Formula	Symmetry	Theory	Shear modulus [GPa]	Young's modulus [GPa]
ordered Ta$_{4}$Se$_{0.5}$S$_{0.5}$	No. 8	r²SCAN	56	149
Ag$_{7}$EuGaSe$_{8}$Sn$_{3}$Te$_{4}$	No. 1	r2SCAN+rVV10	11	29
Sc2Ti6N7	Fm-3m	GGA-PBEsol	170	414
HgCd3Te4	P-43m	r2SCAN+rVV10	13	37